First-principles data

Mo$_2$Te$_3$Se [#156]
functional: r2SCAN+rVV10
remark: without LO-TO splitting
highest zone-center phonon frequency: 318 cm-1

BaFe2O4 [Cmc21]
functional: r2SCAN+U
remark: without LO-TO splitting
highest zone-center phonon frequency: 777 cm-1

zircon-type TbAsO$_4$, mobile holes (h⁺)
functional: r2SCAN + spin-orbit coupling
highest power factor over relaxation time (300 K): 30 ×10¹⁰ W/(m K² s)
highest power factor over relaxation time (600 K): 53 ×10¹⁰ W/(m K² s)
highest power factor over relaxation time (900 K): 60 ×10¹⁰ W/(m K² s)

Rb$_4$CuSi$_2$O$_7$ [#2]
functional: r²SCAN
formation energy: -2.2 eV/atom

LTT Nd$_2$NiO$_4$, 300 K
functional: r2SCAN+U
median free path (heat carriers): 15 nm
median speed (heat carriers): 2.8 km/s
median lifetime (heat carriers): 5.2 ps

Cu$_2$ZrTe$_2$S [#12], 300 K
functional: r²SCAN
median speed (heat carriers along the worst direction): 1.3 km/s
median lifetime (heat carriers along the worst direction): 42 ps

BaTeO4 [P21/c], electrons
functional: HSE06 + spin-orbit coupling
Seebeck coefficient at 900 K (doping 1e+18 per cm³): -565 μV/K
Seebeck coefficient at 900 K (doping 1e+19 per cm³): -368 μV/K
Seebeck coefficient at 900 K (doping 1e+20 per cm³): -180 μV/K
Seebeck coefficient at 900 K (doping 1e+21 per cm³): -51 μV/K

Ba$_2$MnTeSe$_2$ [#62], 300 K
functional: r2SCAN+rVV10
frequency below which heat is carried in 100 nm grains (50%): 43 cm-1
frequency below which heat is carried in 100 nm grains (90%): 88 cm-1

cubic Y$_2$O$_3$
functional: r²SCAN
rms displacement along one axis at 0 K (Y): 0.034 Å
rms displacement along one axis at 0 K (O): 0.054 Å

Sc2Se3 [R-3m]
functional: r2SCAN+rVV10
rms displacement along one axis at 0 K (Sc): 0.048 Å
rms displacement along one axis at 0 K (Se): 0.043 Å

RbTbZnTe3 [Cmcm]
functional: r2SCAN and r2SCAN+rVV10
highest polar longitudinal frequency: 196 cm-1

MnIr$_5$ [#65]
functional: GGA-PBEsol
electron phonon coupling lambda (carriers by spin, minority): 0.38
transport electron phonon coupling (carriers by spin, minority): 0.39

Ag$_2$CdSiTe$_3$Se [#8], 300 K
functional: r2SCAN+rVV10
cubic forces at classical thermal displacements percent of harmonic: 23
four phonon percent of heat carrying phonons scattering: 29
tunnelling percent of conductivity: 20

Ca$_2$LaVN$_4$ [#31]
functional: r²SCAN
static dielectric constant: 16

Cu$_2$GeSe$_3$ [#9]
functional: r2SCAN + spin-orbit coupling
remark: The undoped crystal's own electrons and holes change the coefficient by 10 μV/K or more up to 10¹⁹ per cm³ at 300 K, up to 10²⁰ at 600 K and up to 10²⁰ at 900 K, and the second set's often at heavier doping and lower temperature too. Those values, of which some even have their sign reversed, hang on the gap, and on giving electrons and holes the same relaxation time. r2SCAN usually makes a gap too narrow. HSE06 gives these bands a gap of 0.42 eV
undoped conductivity over relaxation time (third, 300 K): 0.33 ×10¹⁸ per Ω m s
undoped conductivity over relaxation time (third, 600 K): 1.6 ×10¹⁸ per Ω m s
undoped conductivity over relaxation time (third, 900 K): 3.9 ×10¹⁸ per Ω m s

LiNiH3 [Pm-3m], holes
functional: HSE06 + spin-orbit coupling
Seebeck coefficient at 600 K (doping 1e+18 per cm³): -3 μV/K
Seebeck coefficient at 600 K (doping 1e+19 per cm³): -3 μV/K
Seebeck coefficient at 600 K (doping 1e+20 per cm³): -3 μV/K
Seebeck coefficient at 600 K (doping 1e+21 per cm³): -3 μV/K